Simulation summary

Pt(CH<sub>3</sub>)<sub>2</sub>(CO)<sub>2</sub> + CH<sub>3</sub> → Pt(CH<sub>2</sub>)(CH<sub>3</sub>)(CO)<sub>2</sub> + CH<sub>4</sub> (abstraction, gas phase); ωB97M-V//ωB97X-D3(BJ); transmission coefficient κ (Eckart tunneling, highest TS, 100 °C) 11; transmission coefficient κ (Eckart tunneling, highest TS, 200 °C) 3.9; transmission coefficient κ (Eckart tunneling, highest TS, 300 °C) 2.5; transmission coefficient κ (Eckart tunneling, highest TS, 400 °C) 1.9
gas-phase reaction Hf(MeCp)2(CH3)2 + SiF(OH)(OSiH3)2 → Hf(OSiF(OSiH3)2)(MeCp)(CH3)2 + MeCpH, second reactant: a molecular model of a silanol beside a fluoride; surface modeled: silica; MeCpH: 1-methylcyclopentadiene; ωB97M-V//ωB97X-D3(BJ); transmission coefficient κ (Eckart tunneling, highest TS, 100 °C) 2.9; transmission coefficient κ (Eckart tunneling, highest TS, 200 °C) 1.9; transmission coefficient κ (Eckart tunneling, highest TS, 300 °C) 1.5; transmission coefficient κ (Eckart tunneling, highest TS, 400 °C) 1.4
exchange reaction B(CH<sub>3</sub>)<sub>3</sub>(g) + GeH<sub>4</sub>(g) → BH(CH<sub>3</sub>)<sub>2</sub>(g) + GeH<sub>3</sub>CH<sub>3</sub>(g); ωB97M-V//ωB97X-D3(BJ); transmission coefficient κ (Eckart tunneling, highest TS, 100 °C) 1.1; transmission coefficient κ (Eckart tunneling, highest TS, 200 °C) 1; transmission coefficient κ (Eckart tunneling, highest TS, 300 °C) 1; transmission coefficient κ (Eckart tunneling, highest TS, 400 °C) 1
exchange reaction MoO<sub>2</sub>F<sub>2</sub>(g) + SiH<sub>2</sub>I<sub>2</sub>(g) → MoO<sub>2</sub>FI(g) + SiH<sub>2</sub>FI(g); ωB97M-V//ωB97X-D3(BJ); transmission coefficient κ (Eckart tunneling, highest TS, 100 °C) 1; transmission coefficient κ (Eckart tunneling, highest TS, 200 °C) 1; transmission coefficient κ (Eckart tunneling, highest TS, 300 °C) 1; transmission coefficient κ (Eckart tunneling, highest TS, 400 °C) 1
gas-phase protolysis WHCp2Cl + HCl → WCp2Cl2 + H2; ωB97M-V//ωB97X-D3(BJ); transmission coefficient κ (Eckart tunneling, highest TS, 100 °C) 1.2; transmission coefficient κ (Eckart tunneling, highest TS, 200 °C) 1.1; transmission coefficient κ (Eckart tunneling, highest TS, 300 °C) 1.1; transmission coefficient κ (Eckart tunneling, highest TS, 400 °C) 1.1
the gas-phase insertion GeH4 + SiHCl → GeH3SiH2Cl; ωB97M-V//ωB97X-D3(BJ); transmission coefficient κ (Eckart tunneling, highest TS, 100 °C) 1.2; transmission coefficient κ (Eckart tunneling, highest TS, 200 °C) 1.1; transmission coefficient κ (Eckart tunneling, highest TS, 300 °C) 1.1; transmission coefficient κ (Eckart tunneling, highest TS, 400 °C) 1
gas-phase reaction Hf(MeCp)2(CH3)2 + cyclo[NHSiH2NHSiH2] → Hf(NHSiH2NHSiH2CH3)(MeCp)2(CH3), second reactant: a molecular model of a silazane ring of two Si; surface modeled: silicon nitride; ωB97M-V//ωB97X-D3(BJ); transmission coefficient κ (Eckart tunneling, highest TS, 100 °C) 1; transmission coefficient κ (Eckart tunneling, highest TS, 200 °C) 1; transmission coefficient κ (Eckart tunneling, highest TS, 300 °C) 1; transmission coefficient κ (Eckart tunneling, highest TS, 400 °C) 1
exchange reaction RuH(O)F<sub>3</sub>(g) + BH<sub>3</sub>(g) → RuH<sub>2</sub>(O)F<sub>2</sub>(g) + BH<sub>2</sub>F(g); ωB97M-V//ωB97X-D3(BJ); transmission coefficient κ (Eckart tunneling, highest TS, 100 °C) 1; transmission coefficient κ (Eckart tunneling, highest TS, 200 °C) 1; transmission coefficient κ (Eckart tunneling, highest TS, 300 °C) 1; transmission coefficient κ (Eckart tunneling, highest TS, 400 °C) 1
the gas-phase insertion BBr3 + SiF2 → BBr2SiBrF2; ωB97M-V//ωB97X-D3(BJ); transmission coefficient κ (Eckart tunneling, highest TS, 100 °C) 1; transmission coefficient κ (Eckart tunneling, highest TS, 200 °C) 1; transmission coefficient κ (Eckart tunneling, highest TS, 300 °C) 1; transmission coefficient κ (Eckart tunneling, highest TS, 400 °C) 1
gas-phase abstraction Ti(CH3)2Cp2 + NH2 → Ti(CH2)(CH3)Cp2 + NH3; ωB97M-V//ωB97X-D3(BJ); transmission coefficient κ (Eckart tunneling, highest TS, 100 °C) 5.4; transmission coefficient κ (Eckart tunneling, highest TS, 200 °C) 2.9; transmission coefficient κ (Eckart tunneling, highest TS, 300 °C) 2.1; transmission coefficient κ (Eckart tunneling, highest TS, 400 °C) 1.7
ligand exchange Hf(N(CH<sub>3</sub>)<sub>2</sub>)4 + BCl<sub>3</sub> → Hf(N(CH<sub>3</sub>)<sub>2</sub>)3Cl + BCl<sub>2</sub>N(CH<sub>3</sub>)<sub>2</sub> in the gas phase; ωB97M-V//ωB97X-D3(BJ); transmission coefficient κ (Eckart tunneling, highest TS, 100 °C) 1; transmission coefficient κ (Eckart tunneling, highest TS, 200 °C) 1; transmission coefficient κ (Eckart tunneling, highest TS, 300 °C) 1; transmission coefficient κ (Eckart tunneling, highest TS, 400 °C) 1
SiBr<sub>4</sub> + (CH<sub>3</sub>)<sub>3</sub>CNH<sub>2</sub> → SiBr<sub>3</sub>NHC(CH<sub>3</sub>)<sub>3</sub> + HBr (gas-phase protonolysis); ωB97M-V//ωB97X-D3(BJ); transmission coefficient κ (Eckart tunneling, highest TS, 100 °C) 1; transmission coefficient κ (Eckart tunneling, highest TS, 200 °C) 1; transmission coefficient κ (Eckart tunneling, highest TS, 300 °C) 1; transmission coefficient κ (Eckart tunneling, highest TS, 400 °C) 1
gas-phase ligand exchange Sc(Me-amd)3 + BH3 → ScH(Me-amd)2 + BH2N(C(CH3)(NCH3))(CH3), Me-amd: N,N'-dimethylacetamidinate; ωB97M-V//ωB97X-D3(BJ); transmission coefficient κ (Eckart tunneling, highest TS, 100 °C) 1; transmission coefficient κ (Eckart tunneling, highest TS, 200 °C) 1; transmission coefficient κ (Eckart tunneling, highest TS, 300 °C) 1; transmission coefficient κ (Eckart tunneling, highest TS, 400 °C) 1
the gas-phase protolysis Ir(Me-amd)(CO)2 + HCl → IrCl(CO)2 + HMe-amd, HMe-amd: N,N'-dimethylacetamidine, Me-amd: N,N'-dimethylacetamidinate; ωB97M-V//ωB97X-D3(BJ); transmission coefficient κ (Eckart tunneling, highest TS, 100 °C) 1; transmission coefficient κ (Eckart tunneling, highest TS, 200 °C) 1; transmission coefficient κ (Eckart tunneling, highest TS, 300 °C) 1; transmission coefficient κ (Eckart tunneling, highest TS, 400 °C) 1
the gas-phase ligand exchange NbI5 + SiH(CH3)3 → NbHI4 + SiI(CH3)3; ωB97M-V//ωB97X-D3(BJ); transmission coefficient κ (Eckart tunneling, highest TS, 100 °C) 1; transmission coefficient κ (Eckart tunneling, highest TS, 200 °C) 1; transmission coefficient κ (Eckart tunneling, highest TS, 300 °C) 1; transmission coefficient κ (Eckart tunneling, highest TS, 400 °C) 1
gas-phase abstraction Ru(acac)3 + H → Ru(CH3C(O)CHC(CH2)O)(acac)2 + H2, acac: acetylacetonate; ωB97M-V//ωB97X-D3(BJ); transmission coefficient κ (Eckart tunneling, highest TS, 100 °C) 4.7; transmission coefficient κ (Eckart tunneling, highest TS, 200 °C) 2.5; transmission coefficient κ (Eckart tunneling, highest TS, 300 °C) 1.9; transmission coefficient κ (Eckart tunneling, highest TS, 400 °C) 1.6